Nb2Tc2C3 [C2/m] was studied in r²SCAN, where its volume equals 12 Å³/atom. CsLaCdTe3(010) [Cmcm] was studied in r2SCAN+rVV10, where its surface energy equals 0.3 J/m2.